Formula	Space group	Case	Theory	Remark	Direct multiphonon capture cross-section at 300 K (hole capture at charge +2) [cm²]
4H-SiC	P63mc	F on C's site next to a vacancy of C, on the quasi-cubic site of C and the quasi-cubic site of C, net spin 0 μB at charge +3 and 1 μB at charge +2, in a metastable form at charge +3	HISS + one-dimensional multiphonon theory with HSE06 coupling	the repulsion is overstated; such values missed their lab check badly, and real capture can be far faster	1.6e-21